Calculated properties

Within PET-MAD corrected by r2SCAN+U, by classical dynamics, barium titanium oxide (Ba₂TiO₄) (space group P2₁/c, monoclinic) (element: O, temperature: 1200, vacancies: 2) (remark: from simulated cells that differ widely) is found to have an activation energy for O diffusion with 2% O vacancies from MD with a DFT-corrected potential of 0.86 eV.